First-principles data

ordered Al₀.₅Ga₀.₅Sb₀.₇₅P₀.₂₅ [Cmm2, no. 35] | PET-OMat-S (machine-learned potential) | arithmetic mean of the Voigt and Reuss shear moduli: 31.01 GPa | Young's modulus (Voigt–Reuss–Hill average): 77.55 GPa | maximum phonon frequency at Γ (simulation cell): 357.6 cm⁻¹ | Ga₄Sb₃P–Al₄Sb₃P mixing energy (P4̄3m endmembers as reference): 1.143 meV/atom | Voigt-Reuss-Hill Poisson ratio ν_VRH: 0.250 | HV (empirical estimate): 4.682 GPa
SnGe3C2 [P3m1] | PET-OMAD-S (machine-learned potential) | arithmetic mean of the Voigt and Reuss shear moduli: 56.72 GPa | Young's modulus (Voigt–Reuss–Hill average): 143.7 GPa | C11: 174.6 GPa | C12: 65.82 GPa | C13: 53.98 GPa | C33: 229.5 GPa
Ti₄AuAsN₂ [P6̄m2, no. 187] | MACE-MPA-0 (machine-learned potential) | arithmetic mean of the Voigt and Reuss shear moduli: 71.71 GPa | Young's modulus (Voigt–Reuss–Hill average): 188.4 GPa | C11: 269.9 GPa | C12: 107.3 GPa | C13: 128.0 GPa | C33: 249.4 GPa
Ba3TiS4O [R3m] | DFT (PBEsol) | arithmetic mean of the Voigt and Reuss shear moduli: 6.61 GPa | Young's modulus (Voigt–Reuss–Hill average): 18.80 GPa | C11: 65.38 GPa | C12: 52.20 GPa | C13: 26.31 GPa
ordered Ga₀.₄Al₀.₆Sb [C2, no. 5] | DFT (PBEsol) | arithmetic mean of the Voigt and Reuss shear moduli: 29.73 GPa | Young's modulus (Voigt–Reuss–Hill average): 75.19 GPa | Voigt-Reuss-Hill Poisson ratio ν_VRH: 0.264 | HV (empirical estimate): 4.490 GPa | aggregate compressional wave velocity VP: 4.425 km/s
Hf₂ZrTa₃Fe₆ [Cmmm, no. 65] | PET-OMat-S (machine-learned potential) | arithmetic mean of the Voigt and Reuss shear moduli: 65.30 GPa | Young's modulus (Voigt–Reuss–Hill average): 174.1 GPa | Voigt-Reuss-Hill Poisson ratio ν_VRH: 0.333 | aggregate compressional wave velocity VP: 4.621 km/s | isotropic aggregate VS: 2.311 km/s | θD from the mean sound velocity: 312.9 K
MoPtAl₂ [P4/mmm, no. 123] | SevenNet-l3i5 (machine-learned potential) | arithmetic mean of the Voigt and Reuss shear moduli: 49.97 GPa | Young's modulus (Voigt–Reuss–Hill average): 137.6 GPa | C11: 234.6 GPa | C12: 170.0 GPa | C13: 167.1 GPa | C33: 211.0 GPa
TaW₂MoP₄ [P3m1, no. 156] | PET-OMAD-S (machine-learned potential) | arithmetic mean of the Voigt and Reuss shear moduli: 118.2 GPa | Young's modulus (Voigt–Reuss–Hill average): 301.7 GPa | C11: 305.2 GPa | C12: 132.5 GPa | C13: 192.7 GPa | C33: 444.3 GPa